With AM05, we obtain for half-Heusler titanium cobalt antimonide in No. 216 (+0.75% (001) biaxial strain) (remark: doubtful) an electron band mass of 2.19 m_e.